First-principles data

Sc3Ag3Sb4 (space group I-43d) by r2SCAN → scandium 3d occupation number per atom 1.8, DOS-weighted average of E − E_VBM over occupied Sc 3d states -1.77 eV, silver 4d occupation number per atom 9.7, DOS-weighted average of E − E_VBM over occupied Ag 4d states -5.66 eV, antimony 5s occupation number per atom 1.7, DOS-weighted average of E − E_VBM over occupied Sb 5s states -9.25 eV
C21H15ClO (space group Cc) by r2SCAN+rVV10 → formation energy per atom -0.04 eV atom⁻¹
RhSi4P4 (space group P1) by r2SCAN → ħω_p (intraband, unscreened) 3.03 eV, lowest bare plasma energy over all polarisations 2.43 eV, solar energy absorption of an opaque layer 61 %, VLT (10 nm film) 58 %, width of the hyperbolic region 0.00 eV, mean imaginary dielectric constant ε₂ due to interband transitions at wavelengths of 800 to 2500 nm 12
Sr2LaPaO6 (space group P21/c) by HSE06 → calculated Eg^dir 5.56 eV, calculated Eg (with SOC) 5.06 eV, calculated smallest direct gap including spin–orbit coupling (SOC) 5.20 eV
Sr3Pd2Pt2Ga4 (space group P-3m1) by r2SCAN → reflectivity at 450 nm 58 %, reflectivity at 550 nm 67 %, reflectivity at 633 nm 63 %, reflectivity at 650 nm 60 %
ZnInP (space group R-3m) by r2SCAN → incompressibility 46 GPa
ZrNiCuIn (space group F-43m) by r2SCAN → volume-normalized absorption cross section of a small nanosphere in water (400–700 nm) 13 μm²/μm³, volume-normalized absorption cross section of a small nanosphere in water (700–1350 nm) 5.6 μm²/μm³
PbCdSnBr6 (space group P4_2nm) by r2SCAN+rVV10 → formation energy per atom -0.91 eV atom⁻¹
LaYPt2 (space group Amm2) by r2SCAN → ħω_p (intraband, unscreened) 4.58 eV, lowest bare plasma energy over all polarisations 3.58 eV, lowest bulk plasmon energy 12.03 eV, solar energy absorption of an opaque layer 46 %, VLT (10 nm film) 30 %, width of the hyperbolic region 0.00 eV
C15H12BrNO (space group P2_1) by r2SCAN+rVV10 → single-crystal elastic constant C46 -1.0 GPa
Cs2Cu2IrO6 (space group R-3m) by r2SCAN+U → ħω_p 2.01 eV, √⟨v_F²⟩ 2.75 ×10⁵ m/s, interconnect figure of merit ρλ 36.2 ×10⁻¹⁶ Ω m², lowest plasma frequency ωp 0.51 eV, maximum Drude plasma frequency 2.43 eV, product of resistivity and electron mean free path along the most favourable axis 25.0 ×10⁻¹⁶ Ω m²
WRh2Pt4 (space group C2/m) by r2SCAN → tungsten 5d occupation number per atom 4.7, occupied W 5d band center relative to the Fermi level -3.65 eV, rhodium 4d occupation number per atom 8.2, occupied Rh 4d band center relative to the Fermi level -3.03 eV, platinum 5d occupation number per atom 8.9, occupied Pt 5d band center relative to the Fermi level -3.82 eV